* barium lutetium sulfide Ba2Lu2S5 [Cmcm]: r2SCAN+rVV10 (remark: the crystal is unstable) reaction energy for loss of solid sulfur 3.05 eV per S atom
* ottemannite Sn2S3: r2SCAN+rVV10 reaction energy for loss of solid sulfur 0.53 eV per S atom, first-step mass loss due to S release 9.6 %
* calcium yttrium sulfide Ca2Y2S5 [Cmcm]: r2SCAN+rVV10 (remark: the crystal is unstable) reaction energy for loss of solid sulfur 2.27 eV per S atom
* sodium indium sulfide NaInS2 [P2]: r2SCAN+rVV10 (remark: the crystal is unstable) reaction energy for loss of solid sulfur 1.56 eV per S atom